Be2STe in I-42d was studied in PBEsol, where its calculated largest eigenvalue gap in the neighborhood of the Fermi level equals 2.044 eV and its calculated energy gap between occupied and unoccupied states equals 2.044 eV. Within rev-vdW-DF2, a sheet of Zn2PbSrO2S2 in #156 (1-layer slab) is found to have a heat of formation of -1.3 eV atom⁻¹. The (110) surface of RhCoAl2 in Fm-3m (8.2 Å film) was studied in WC (remark: doubtful: it includes the strain energy of another functional's geometry), where its surface energy γ equals 2.2 J m⁻². The (110) face of NiPtCo4 in #25 (8.2-Å-thick slab) was studied in LDA (remark: doubtful: it includes the strain energy of another functional's geometry), where its surface energy γ equals 2.7 J m⁻². Within SG4, In_Sb× (site 2 of 4) in ordered InAs0.2Sb0.8 in #8 (supercell size: 30 atoms) is found to have a calculated energy gap between occupied and unoccupied states of 0.000 eV. A neutral La vacancy (site 1 of 2) in BaLa5S8 in I-4 (28-atom cell) was studied in PBEsol (remark: doubtful: the cell, or its vacuum, may be too small for this result), where its density of states N(E) averaged over approximately EF ± 0.4 eV equals 0.468 states/eV per atom. The (110) face of Ni4Pt in #87 (8.0-Å-thick slab) was studied in LDA, where its magnetization M equals 0.6 μB per atom. Within HISS+SOC, Sc2BiSbSe6 in Cm (remark: doubtful: it includes the strain energy of another functional's geometry) is found to have a mixing enthalpy with respect to R3m ScBiSe3 and R3m ScSbSe3 of -1.820 meV/atom. The (100) face of Sn4CaSe6 in #35 (8.7-Å-thick slab) was studied in HSE06, where its work function Φ equals 4.9 eV. Within HSE06, Ge_Sn in SnIn2AgAu2 in #115 (1 of 4 replaced) is found to have a substitutional energy of 0.5 eV. The (110) face of Cu3Au in #47 (8.6-Å-thick slab) was studied in PBEsol, where its density of states N(E) averaged over approximately EF ± 0.2 eV equals 0.315 states/eV per atom. Zr6MnSn2 in P-62m was studied in LDA, where its density of states N(E) averaged over approximately EF ± 0.4 eV equals 0.998 states/eV per atom. Pt2HfMgSb2 in #43 was studied in optB86b-vdW (remark: doubtful: the k-points may have missed a band edge, or a crossing of bands), where its calculated largest eigenvalue gap in the neighborhood of the Fermi level equals 0.217 eV and its calculated energy gap between occupied and unoccupied states equals 0.217 eV. A (11-20) film of Sn4CuCo (≈9-Å-thick layer, film plane {110} in the underlying cubic frame) was studied in HSE06 (remark: doubtful), where its density of states N(E) averaged over approximately EF ± 0.2 eV equals 0.253 states/eV per atom. Within MN15, Na_Rb (8-fold site) in CdRb4Cl6 in #167 (1 of 16 replaced) is found to have a calculated largest eigenvalue gap in the neighborhood of the Fermi level of 6.410 eV and a calculated energy gap between occupied and unoccupied states of 6.410 eV. Hg substituting for Ag (6-fold site) in AgTeO3 in P21/m (1 in 8) was studied in r2SCAN, where its unit-cell parameter a equals 5.479 Å, its unit cell dimension b equals 7.414 Å, its unit-cell parameter c equals 7.028 Å, its average distance from the dopant site to its 6 nearest neighbors equals 2.635 Å and its relative change in mean atomic volume equals 1.287 %. Rh3Pt7 in C2/m was studied in r2SCAN, where its heat of formation equals 0.0 eV atom⁻¹. C_P (3-fold site) in NiWP in #157 (1 of 9 replaced) was studied in TM (remark: doubtful: it includes the strain energy of another functional's geometry), where its substitutional energy equals 2.6 eV. ZnCu2Sc3 in #123 was studied in r2SCAN, where its unit-cell parameter a equals 3.256 Å and its unit-cell parameter c equals 9.928 Å. The (10-10) surface of Co3Ni3Cu in P63/m (11.3 Å film) was studied in MACE-MPA-0 (machine-learned potential), where its surface energy γ equals 2.5 J m⁻². Within MACE-MPA-0 (machine-learned potential), SrLa5Au6 in Cmmm (remark: without LO-TO splitting) is found to have an ω_max(Γ) of 104 1/cm. Zn_Cu in Al6CuTa in #123 (1 of 4 replaced) was studied in HSE06, where its density of states N(E) averaged over approximately EF ± 0.4 eV equals 0.418 states/eV per atom. Within PBEsol, ordered CaPdAl2Si0.5Ge0.5 in #38 is found to have a heat of formation of -0.7 eV atom⁻¹. The (010) face of CoY2Si2 in #12 (4.1-Å-thick slab) was studied in HSE06, where its magnetization M equals 0.3 μB per atom. Within PBEsol, the (110) face of Mo2VNb in #225 (4.4-Å-thick slab) is found to have a density of states N(E) averaged over approximately EF ± 0.2 eV of 1.129 states/eV per atom. The (100) face of CuTaTi in #129 (6.4-Å-thick slab) was studied in optB88-vdW, where its density of states N(E) averaged over approximately EF ± 0.2 eV equals 1.071 states/eV per atom. The (100) face of Sn2BeMgAs4 in #82 (8.7-Å-thick slab) was studied in r²SCAN+D3(BJ), where its ionization potential equals 4.7 eV. Vac_Si× (3-fold site) in Si6C5Ge in #21 (48-atom host supercell, chemical potentials taken from the elemental phases) was studied in HSE06 (remark: doubtful: the cell isn't fully relaxed), where its E_f equals 1.3 eV. Within HSE06, the (001) surface of LaSbO4 in I41/a (11.6 Å film) is found to have a surface energy γ of 0.8 J m⁻². Within LDA, the (001) surface of AgZn4 in Immm (20.4 Å film) (remark: doubtful: it includes the strain energy of another functional's geometry) is found to have a surface energy γ of 1.5 J m⁻². Within r²SCAN+D3(BJ), VWS3Se in #156 is found to have a density of states N(E) averaged over approximately EF ± 0.4 eV of 0.180 states/eV per atom, a spin polarization near EF of -48.05 % and a largest local spin magnetic moment μ_spin of 0.972 Bohr magnetons. A neutral Sc vacancy (next to 1 P and 4 S) in Sc8P3S4 in C2/m (30-atom cell, from the pure elements) was studied in PBEsol, where its E_f equals 2.4 eV.